DFT results

[r²SCAN+rVV10 with HSE06 band edges] BeCdSn2As4 (I-4), oxygen substitutional on arsenic, under the most favorable growth conditions for the defect: energy of defect formation with the Fermi level at the gap centre = 3.42 eV
[r²SCAN with HSE06 band edges] Ga2SiS (I-42d), interstitial H, in the growth that favours it most: energy of defect formation with the Fermi level at the gap centre = 1.62 eV
[r²SCAN+rVV10] Bi1.267As0.733Te3 (R-3m), random alloy: atomic volume = 33.1 Å3/atom
[PBE0] m-zirconia, complex of a gallium substitutional on zirconium and the fluorine interstitial (remark: F_i can rearrange into a lower defect): pair binding energy for (Ga_Zr–F_i)[−2] formed from Ga_Zr[−1] + F_i[−1] (isolated defects minus complex) = 0.19 eV
[r2SCAN] Nb1−xCrx (x = 0.5) (Im-3m), random alloy: atomic volume = 15.6 Å3/atom
[r²SCAN with HSE06 band edges] hexagonal lithium phosphide, vanadium substitutional on lithium, 4f (1/3, 2/3, z) with z = 0.58: zero-phonon transition energy for electron capture by the q = +2 defect = 0.92 eV, reorganisation energy λ for electron capture by a centre of charge +2 = 0.41 eV, mean phonon energy ħω for electron capture at q = +2 = 37 meV, lower bound to the Huang-Rhys S factor for electron capture at a centre in charge state +2 = 11.1, classical barrier for nonradiative electron capture in the +2 charge state = 0.16 eV, free-to-bound emission peak (radiative electron capture, initial q = +2) = 0.51 eV
[r²SCAN+rVV10 with HSE06 band edges] Cd4Te3Se (P-43m), antisite selenium on the cadmium sublattice: luminescence band width at room temperature for capture of a hole by the defect with charge -2 = 0.36 eV
[r2SCAN] hexagonal gallium nitride, complex of a scandium substitutional on gallium and a gallium interstitial (remark: Sc_Ga–Ga_i(+3) has rearranged away from the named sites; Sc_Ga–Ga_i(+1) has rearranged away from the named sites): (+1/+3) CTL above the VBM = 1.89 eV
[r²SCAN+rVV10] CsTbS2 (10-11) (R-3m), terminated by half a plane of Cs over S, from the bulk band edges (remark: 4f levels left out): ionisation energy = 4.24 eV
[r²SCAN with HSE06 band edges] BeAl2SiN4 (I-42m), Mn on Al's site, in the growth that favours it most: formation energy at the VBM for charge state +4 = -1.45 eV, formation energy at the VBM for charge state +3 = -2.04 eV, formation energy at the VBM for charge state +2 = -2.27 eV, formation energy at the VBM for charge state 0 = 1.45 eV, formation energy at the VBM for charge state -1 = 4.42 eV
[r2SCAN] MnNbVSe4 (0 0 1) (Cm), terminated by Se over MnSe and, on the other side, terminated by V over Se: averaged surface energy E_surf = 0.91 J/m2, mean tensile surface stress averaged over in-plane directions = 0.9 N/m
[r²SCAN+rVV10] AgCuIn2Te2Se2 (C2), (20-1) surface, ending in CuInTe2 over Se, from the bulk band edges: ionisation energy = 5.12 eV
[r²SCAN+rVV10] PuS2I2 (C2/m): magnetization M = 0.00 Bohr magnetons per atom
[HSE06] stannite Cu2ZnGeS4 (I-42m), (101) surface, ending in half a plane of Zn over S, from the bulk band edges: electron affinity (EA) = 3.98 eV
[r2SCAN] gadolinium cuprate (3 1 1) (Cmce), terminated by half a plane of O over 2 O and Gd2O: scalar surface stress ½ Tr f (positive if tensile) = 1.8 N/m
[HSE06] B-Ta2O5 (C2/c), Na on Ta's site: (−1/0) CTL above the VBM = 1.81 eV, (−1/0) CTL below the CBM = 2.89 eV